DFT results

According to r2SCAN on HSE06 geometries, S on O's site next to Ta on Hf's site in monoclinic HfO2 (P21/c) (charge 0, spin 1/2, on the O site with 3 Hf at a mean 2.08 Å, about C1 symmetry, nucleus: S with 1 Ta at 2.32 Å, 2 Hf at 2.38 to 2.53 Å and 1 O at 2.66 Å, part of the defect, 2.32 Å from the atom with the most spin) has a N↑ − N↓ in the atom's Voronoi cell of 0.032 electrons.